First-principles data

With PET-OMAD-S (machine-learned potential), we obtain for BN (F-43m) an arithmetic mean of the Voigt and Reuss shear moduli of 337.3 GPa, a Hill Young's modulus E_H of 772.9 GPa, an elastic stiffness coefficient c11 of 708.0 GPa, an elastic stiffness coefficient c12 of 191.6 GPa, an elastic stiffness coefficient c44 of 403.3 GPa and a Poisson's ratio (Voigt–Reuss–Hill average) of 0.146. Measurements on it find a shear modulus of 409 GPa (cubic), a Young's modulus of 833 GPa (zincblende), a C11 of 820 GPa (cubic, 298 K), a C12 of 190 GPa (cubic, 298 K), a C44 of 480 GPa (cubic) and a Poisson's ratio of 0.12 (cubic).

Calculations on SrLi2Si2 (I4/mmm, No. 139) with PET-OMat-S (machine-learned potential) yield a mean atomic volume of 21 Å^3/atom.

With SCAN, we obtain for Ta2VC3 (C2/c, No. 15) (remark: doubtful: it includes the strain energy of another functional's geometry) an energy relative to the Immm ordering of -1.856 meV atom⁻¹.

With CHGNet 0.3.0 (machine-learned potential), we obtain for NbSi6C7 (R3m, No. 160) (+2% biaxial strain parallel to (0001)) a mean atomic volume of 11 Å^3/atom.

Calculations on Ag11CuSn4 (Fmm2) (-1.5% biaxial strain in the (010) plane) with PET-OMAD-S (machine-learned potential) yield an E(ε) − E(0) of 2.746 meV atom⁻¹ and a mean biaxial stress (tension positive) of -1.572 GPa.

Calculations on TaSSe (P21/m, No. 11) with MACE-MPA-0 (machine-learned potential) (remark: doubtful: it includes the strain energy of another functional's geometry) yield an energy relative to the R3m ordering of -13.01 meV atom⁻¹.

Calculations on 3C-SiC (at 4 GPa) with PBEsol+D3(BJ) yield a static k value of 10. Measurements on SiC (β, F-43m) at ambient pressure find a static permittivity of 9.72 (300 K).

Calculations on PtPd (Pm-3m, No. 221) (lattice parameters set to CoPd values) with DFT-PBEsol yield a mean nearest-neighbour distance of 2.558 angstrom and an average Pt-site bond length (8 nearest neighbors) of 2.558 angstrom.

With DFT-r2SCAN, we obtain for IrAl2 (P4/mmm, No. 123) (+3% biaxial strain parallel to (001)) a computed E_g of 0.0 eV.

With optB86b-vdW, we obtain for NaTiNBr (R3m, No. 160) (-1.5% biaxial strain parallel to (0001)) a N(E) within ~0.2 eV of E_F of 0.364 states/eV per atom, an average band velocity magnitude at E_F of 1.665 10⁵ m/s, an electron spin polarization in an energy window around E_F of 25.99 %, a maximum site-projected spin moment of 0.742 μ_B, an E(ε) − E(0) of 5.020 meV atom⁻¹ and a mean biaxial stress (tension positive) of -3.201 GPa.

With GLLB-SC, we obtain for GaAl3Sb2As2 (Pm, No. 6) (ε_[010] = +2%, uniaxial) a computed minimum vertical band gap of 0.760 eV.

With DFT-PBE, we obtain for PtReS4 (P2/m, No. 10) (remark: doubtful: it includes the strain energy of another functional's geometry) a heat of formation of -0.2 eV/atom.